Simulation summary

When LiCu₂VS₄ (Fmm2) is calculated with r²SCAN, the Debye sound velocity is 2.14 km/s, the max. P-wave velocity VP over all directions is 5.63 km/s, the lowest elastic wave velocity along any direction is 1.14 km/s, the polycrystalline acoustic impedance is 12.5 MRayl and the minimum lattice thermal conductivity at room temperature (Cahill model) is 0.59 W/(m K).

We ran r²SCAN on Zr₃Ni₃Sb₄ (I4̄3d) and found that its Debye sound velocity is 3.21 km/s, its max. P-wave velocity VP over all directions is 5.26 km/s, its lowest elastic wave velocity along any direction is 2.80 km/s, its polycrystalline acoustic impedance is 42.7 MRayl and its minimum lattice thermal conductivity at room temperature (Cahill model) is 0.78 W/(m K).

When PtGeS (Pmn21) is calculated with r²SCAN, the Debye sound velocity is 3.08 km/s, the max. P-wave velocity VP over all directions is 5.75 km/s, the lowest elastic wave velocity along any direction is 2.12 km/s, the polycrystalline acoustic impedance is 47.7 MRayl and the minimum lattice thermal conductivity at room temperature (Cahill model) is 0.80 W/(m K).